crystal; system; method; remark; potential step at a p-type carrier density of 10×10¹³ cm⁻² [mV]; potential step at a p-type carrier density of 3×10¹³ cm⁻² [mV]; potential step at a p-type carrier density of 1×10¹³ cm⁻² [mV]; built-in potential step without free carriers [mV]; electrostatic potential difference across the stack at an electron concentration of 1×10¹³ cm⁻² [mV]; electrostatic potential difference across the stack at an electron concentration of 3×10¹³ cm⁻² [mV]
CuInP2S6-type monolayer of CuBiP2Se6 in its polar form; the polar form is taken with its dipole pointing up, doped by two symmetric gates, carriers at 300 K, atoms held fixed, steps are vacuum above minus below, each extrapolated to the plane midway between the outermost atoms; PBEsol with spin-orbit coupling; not checked against measurements; 295.1; 309.0; 312.1; 313.1; 308.3; 304.2